DFT results

Compound & Space group & Method & Result \\
\hline
orthorhombic Mn$_{3}$Ir & Pmmn & DFT (r2SCAN) & unscreened Drude plasma energy 3.47 eV; unscreened plasma energy (minimum over polarisation directions) 3.19 eV; total solar absorptance of an opaque surface 43 %; visible light transmittance of a 10 nm film 21 %; absorptive part ε$_{2}$ of the interband dielectric function averaged from 800 to 2500 nm 38 \\
monoclinic TiMo$_{5}$ & C2/m & DFT (r2SCAN) & unscreened Drude plasma energy 6.22 eV; unscreened plasma energy (minimum over polarisation directions) 6.06 eV; first (lowest) plasmon energy 11.13 eV; −ε$_{1}$/ε$_{2}$ at 633 nm 0.04; total solar absorptance of an opaque surface 33 %; visible light transmittance of a 10 nm film 14 % \\
ScMo5 & Cmmm & DFT (r2SCAN) & unscreened Drude plasma energy 5.64 eV; unscreened plasma energy (minimum over polarisation directions) 4.85 eV; first (lowest) plasmon energy 11.01 eV; −ε$_{1}$/ε$_{2}$ at 633 nm 0.09; total solar absorptance of an opaque surface 34 %; visible light transmittance of a 10 nm film 13 % \\
tetragonal La$_{2}$CoCu & P4/mmm & DFT (r2SCAN) & unscreened Drude plasma energy 3.89 eV; unscreened plasma energy (minimum over polarisation directions) 3.59 eV; first (lowest) plasmon energy 11.06 eV; total solar absorptance of an opaque surface 44 %; visible light transmittance of a 10 nm film 22 %; width of the photon-energy range with hyperbolic dispersion 0.00 eV \\
ScFeGa & Imma & DFT (r2SCAN) & unscreened Drude plasma energy 3.83 eV; unscreened plasma energy (minimum over polarisation directions) 3.07 eV; first (lowest) plasmon energy 15.50 eV; −ε$_{1}$/ε$_{2}$ at 633 nm 0.13; total solar absorptance of an opaque surface 43 %; visible light transmittance of a 10 nm film 30 % \\
Ta14NbMo & Cmmm & DFT (r2SCAN) & unscreened Drude plasma energy 6.65 eV; unscreened plasma energy (minimum over polarisation directions) 5.58 eV; first (lowest) plasmon energy 22.17 eV; −ε$_{1}$/ε$_{2}$ at 633 nm 0.33; total solar absorptance of an opaque surface 32 %; visible light transmittance of a 10 nm film 37 % \\
SrAg3In4 & P4/mmm & DFT (r2SCAN) & unscreened Drude plasma energy 6.23 eV; unscreened plasma energy (minimum over polarisation directions) 4.48 eV; first (lowest) plasmon energy 9.98 eV; −ε$_{1}$/ε$_{2}$ at 633 nm 1.3; total solar absorptance of an opaque surface 24 %; visible light transmittance of a 10 nm film 29 % \\
rhombohedral Sr$_{2}$Pt$_{3}$Sn & R$\bar{3}$m & DFT (r2SCAN) & unscreened Drude plasma energy 5.11 eV; unscreened plasma energy (minimum over polarisation directions) 4.13 eV; first (lowest) plasmon energy 11.66 eV; −ε$_{1}$/ε$_{2}$ at 633 nm 0.71; total solar absorptance of an opaque surface 34 %; visible light transmittance of a 10 nm film 36 % \\
rhombohedral LiCa$_{2}$Pd$_{3}$ & R$\bar{3}$m & DFT (r2SCAN) & unscreened Drude plasma energy 4.42 eV; unscreened plasma energy (minimum over polarisation directions) 3.71 eV; first (lowest) plasmon energy 7.68 eV; −ε$_{1}$/ε$_{2}$ at 633 nm 0.27; total solar absorptance of an opaque surface 42 %; visible light transmittance of a 10 nm film 38 % \\
IrPtB & P21/m & DFT (r2SCAN) & unscreened Drude plasma energy 7.05 eV; unscreened plasma energy (minimum over polarisation directions) 6.33 eV; −ε$_{1}$/ε$_{2}$ at 633 nm 0.55; total solar absorptance of an opaque surface 32 %; visible light transmittance of a 10 nm film 28 %; width of the photon-energy range with hyperbolic dispersion 0.00 eV \\
hexagonal Sc$_{3}$PdGa$_{3}$Si$_{2}$ & P$\bar{6}$2m & DFT (r2SCAN) & unscreened Drude plasma energy 3.14 eV; unscreened plasma energy (minimum over polarisation directions) 2.62 eV; first (lowest) plasmon energy 15.31 eV; total solar absorptance of an opaque surface 47 %; visible light transmittance of a 10 nm film 20 %; width of the photon-energy range with hyperbolic dispersion 0.00 eV \\
orthorhombic Ti$_{4}$VB$_{6}$ & Cmmm & DFT (r2SCAN) & unscreened Drude plasma energy 3.52 eV; unscreened plasma energy (minimum over polarisation directions) 2.35 eV; first (lowest) plasmon energy 8.13 eV; total solar absorptance of an opaque surface 46 %; visible light transmittance of a 10 nm film 28 %; width of the photon-energy range with hyperbolic dispersion 0.00 eV \\
Sr2PdAg3 & Pmm2 & DFT (r2SCAN) & unscreened Drude plasma energy 4.82 eV; unscreened plasma energy (minimum over polarisation directions) 3.99 eV; first (lowest) plasmon energy 6.90 eV; −ε$_{1}$/ε$_{2}$ at 633 nm 0.33; total solar absorptance of an opaque surface 42 %; visible light transmittance of a 10 nm film 38 % \\
orthorhombic CuS$_{2}$F & C222$_{1}$ & r2SCAN+rVV10 & unscreened Drude plasma energy 2.08 eV; unscreened plasma energy (minimum over polarisation directions) 1.61 eV; first (lowest) plasmon energy 18.86 eV; total solar absorptance of an opaque surface 50 %; visible light transmittance of a 10 nm film 34 %; width of the photon-energy range with hyperbolic dispersion 0.00 eV \\
Zr2Pd3Au3 & R32 & DFT (r2SCAN) & unscreened Drude plasma energy 3.99 eV; first (lowest) plasmon energy 0.88 eV; transparency window width above the plasmon energy 0.00 eV; total solar absorptance of an opaque surface 50 %; visible light transmittance of a 10 nm film 16 %; width of the photon-energy range with hyperbolic dispersion 0.00 eV \\
VW4Mo4 & Fmmm & DFT (r2SCAN) & unscreened Drude plasma energy 7.13 eV; unscreened plasma energy (minimum over polarisation directions) 6.88 eV; first (lowest) plasmon energy 10.91 eV; −ε$_{1}$/ε$_{2}$ at 633 nm 0.02; total solar absorptance of an opaque surface 36 %; visible light transmittance of a 10 nm film 17 % \\
orthorhombic Fe$_{2}$CoB$_{2}$ & Immm & DFT (r2SCAN) & unscreened Drude plasma energy 5.19 eV; unscreened plasma energy (minimum over polarisation directions) 4.48 eV; first (lowest) plasmon energy 23.45 eV; −ε$_{1}$/ε$_{2}$ at 633 nm 0.11; total solar absorptance of an opaque surface 40 %; visible light transmittance of a 10 nm film 23 % \\
tetragonal SrLa$_{2}$GaN & P4/mmm & r2SCAN+rVV10 & unscreened Drude plasma energy 2.29 eV; first (lowest) plasmon energy 10.92 eV; total solar absorptance of an opaque surface 52 %; visible light transmittance of a 10 nm film 31 %; width of the photon-energy range with hyperbolic dispersion 0.00 eV; absorptive part ε$_{2}$ of the interband dielectric function averaged from 800 to 2500 nm 19 \\
cubic Fe$_{15}$Ni & Pm$\bar{3}$m & DFT (r2SCAN) & unscreened Drude plasma energy 6.12 eV; first (lowest) plasmon energy 7.08 eV; −ε$_{1}$/ε$_{2}$ at 633 nm 0.11; total solar absorptance of an opaque surface 38 %; visible light transmittance of a 10 nm film 24 %; absorptive part ε$_{2}$ of the interband dielectric function averaged from 800 to 2500 nm 22 \\
orthorhombic HfCrMn & Imma & DFT (r2SCAN) & unscreened Drude plasma energy 3.36 eV; unscreened plasma energy (minimum over polarisation directions) 3.03 eV; first (lowest) plasmon energy 8.78 eV; total solar absorptance of an opaque surface 42 %; visible light transmittance of a 10 nm film 20 %; width of the photon-energy range with hyperbolic dispersion 0.00 eV \\
Ti5Rh3 & Im-3m & DFT (r2SCAN) & unscreened Drude plasma energy 3.62 eV; first (lowest) plasmon energy 10.32 eV; −ε$_{1}$/ε$_{2}$ at 633 nm 0.56; total solar absorptance of an opaque surface 35 %; visible light transmittance of a 10 nm film 24 %; absorptive part ε$_{2}$ of the interband dielectric function averaged from 800 to 2500 nm 59 \\
monoclinic Ag$_{2}$PS$_{5}$ & Cm & r2SCAN+rVV10 & unscreened Drude plasma energy 2.07 eV; unscreened plasma energy (minimum over polarisation directions) 0.62 eV; first (lowest) plasmon energy 18.23 eV; onset of interband transitions 0.36 eV; total solar absorptance of an opaque surface 77 %; visible light transmittance of a 10 nm film 72 % \\
orthorhombic Sr$_{2}$Zn$_{5}$Sn$_{3}$ & Ibam & DFT (r2SCAN) & unscreened Drude plasma energy 3.69 eV; unscreened plasma energy (minimum over polarisation directions) 2.77 eV; first (lowest) plasmon energy 11.88 eV; total solar absorptance of an opaque surface 42 %; visible light transmittance of a 10 nm film 17 %; width of the photon-energy range with hyperbolic dispersion 0.00 eV \\
orthorhombic CaY$_{2}$Zn$_{4}$Si$_{4}$ & Immm & DFT (r2SCAN) & unscreened Drude plasma energy 3.38 eV; unscreened plasma energy (minimum over polarisation directions) 2.91 eV; first (lowest) plasmon energy 14.82 eV; total solar absorptance of an opaque surface 50 %; visible light transmittance of a 10 nm film 23 %; width of the photon-energy range with hyperbolic dispersion 0.00 eV \\